Computed values

trigonal ordered MoS0.5Te1.5 [P3m1, #156], P3m1 ordering, 18% unlike pairs by DFT-LDA (remark: doubtful: a label or description may not fit the structure that was computed) → relative energy vs. the P3m1 ordering with 22% heteroatomic pairs -0.498 meV/atom